First-principles data

* HfPd2In (P4/mmm), Pb substituting for In, under +1.6% of biaxial strain in the (001) plane (on the ordered crystal's own axes), 1 in 8: DFT (PBEsol) lattice parameter a 3.401 angstrom, c-axis length 6.241 angstrom, average distance from the dopant site to its 14 nearest neighbors 3.148 angstrom, relative change in mean atomic volume 0.550 %
* In3Ga2P5 (Cm, No. 8): DFT (PBEsol) atomic volume 23.2 Å³ per atom
* PdCo2NiGe2 (P3m1, No. 156): hybrid DFT (HSE06) electronic DOS in a window of about ±0.2 eV centered on the Fermi energy 0.247 states/eV per atom, degree of spin polarisation around EF -13.44 %, max. atomic spin moment ms 1.817 μB
* In4NP3 (Amm2, No. 38), neutral V_In (next to 4 P), pure-element reservoirs, 32-atom supercell: PET-OMat-S (machine-learned potential) formation enthalpy 1.56 eV